Calculated properties

Calculations on a complex of a Li-for-Zn substitution and a Li-for-Zn substitution (LiZn–LiZn) in wurtzite OZn [No. 186] (charge -1, spin 1/2, about C1 symmetry, nucleus: Li with 3 O at 1.88 to 1.90 Å, part of the defect, 2.49 Å from the atom with the most spin) with DD-PBE0 on HSE06 geometries yield an a_iso(⁷Li) of -3.01 MHz, an axial component b of the ⁷Li hyperfine tensor (A∥ = A_iso + 2b) of 2.18 MHz, a ⁷Li quadrupolar coupling constant C_Q of -0.38 MHz and a spin density integrated over the atom's Voronoi cell of 0.008 electrons.

With PBEsol on HSE06 geometries, we obtain for a complex of a Li interstitial and a Ti-for-Hf substitution (Liᵢ–Ti_Hf) in monoclinic HfO₂ (charge 0, spin 1/2, about C1 symmetry, nucleus: Li with 5 O at 1.86 to 2.10 Å, 1 Ti at 2.31 Å and 1 Hf at 2.66 Å, part of the defect, 2.31 Å from the atom with the most spin) an a_iso(⁷Li) of 15.7 MHz, an axial component b of the ⁷Li hyperfine tensor (A∥ = A_iso + 2b) of 3.58 MHz, a ⁷Li quadrupolar coupling constant C_Q of -0.19 MHz and a spin density integrated over the atom's Voronoi cell of 0.041 electrons.

Calculations on a complex of a Li-for-Ga substitution and a Be-for-Ga substitution (LiGa–BeGa) in beta-Ga₂O₃ [No. 12] (charge -2, spin 1/2, on the Ga site with 4 O at a mean 1.84 Å and the Ga site with 6 O at a mean 2.00 Å, about C1 symmetry, nucleus: Li with 6 O at 1.97 to 2.29 Å, part of the defect, 2.26 Å from the atom with the most spin) with PBEsol on HSE06 geometries yield an a_iso(⁷Li) of -0.87 MHz, an axial component b of the ⁷Li hyperfine tensor (A∥ = A_iso + 2b) of 1.37 MHz, a ⁷Li quadrupolar coupling constant C_Q of -0.08 MHz and a spin density integrated over the atom's Voronoi cell of -0.003 electrons.

Calculations on a complex of a Li-for-Al substitution and a Li-for-Al substitution (LiAl–LiAl) in wurtzite AlN [No. 186] (charge -1, spin 1/2, about C1 symmetry, nucleus: Li with 3 N at 1.93 to 1.96 Å, part of the defect, 3.1 Å from the atom with the most spin) with PBEsol on HSE06 geometries (remark: the ground state is unsure) yield an a_iso(⁷Li) of -0.22 MHz, an axial component b of the ⁷Li hyperfine tensor (A∥ = A_iso + 2b) of 0.69 MHz, a ⁷Li quadrupolar coupling constant C_Q of -0.44 MHz and a spin density integrated over the atom's Voronoi cell of 0.005 electrons.